Zn2Hg2Se3Te [P-4m2, #115]; WC; wavenumber of the lowest-lying optical phonon at the Brillouin zone centre (negative if imaginary) 13.98 1/cm
NbTaSrBa3O9 [P3m1, #156]; GGA-PBEsol (remark: doubtful: two programs disagree under PBEsol); electron effective mass 0.76 m_0